Computed values

## Mn$_{4}$SeS$_{3}$ [P3m1]
DFT-r2SCAN results
volume: 22 Å³/atom

## Bi$_{2}$HgTe$_{3}$ [P-3m1]
r²SCAN+rVV10 results
volume: 33 Å³/atom

## LiNbN$_{2}$ [Pc]
DFT-r2SCAN results
volume: 11 Å³/atom

## RbIBr$_{2}$ [Pnma]
r²SCAN+rVV10 results
volume: 36 Å³/atom